Within r2SCAN, a Ga atom (bonded to 4 O; 3.11 Å from the defect) at an O vacancy holding two H (charge +2; as one H on metal and a hydroxyl; the missing O was bonded to 3 In and 1 Zn; nearest metals Zn at 1.7 Å, In at 2.2 Å, In at 2.3 Å, In at 2.5 Å and Zn at 3.0 Å) in glassy InGaZnO4 (remark: not checked against measurements; a learned potential made the glass; without the cell's charged background, about 0.2 eV higher per unit of positive charge; with the core hole its sign may differ) is found to have a Ga 1s binding energy shift without final-state effects, relative to the Ga average in the defect-free film of 0.02 eV and a defect-induced initial-state shift in the Ga 1s binding energy of the same atom of 0.03 eV.
A Ga atom (neighbours O at 1.89, 1.92 and 1.97 Å; H at 1.55 Å; nearest metal Ga at 3.12 Å; 1.55 Å from the defect) at interstitial H (charge -1; as H on metal; nearest metals Ga at 1.6 Å, Ga at 2.4 Å, Ga at 2.6 Å, Ga at 2.9 Å and Ga at 2.9 Å) in glassy Ga2O3 was studied in r2SCAN (remark: not checked against measurements; a learned potential made the glass; the structure isn't a minimum in HSE06; usually not the lowest form at this charge; without the cell's charged background, about 0.2 eV higher per unit of positive charge; with the core hole its sign may differ), where its Ga 1s binding energy shift without final-state effects, relative to the Ga average in the defect-free film equals -0.16 eV and its defect-induced initial-state shift in the Ga 1s binding energy of the same atom equals -0.34 eV.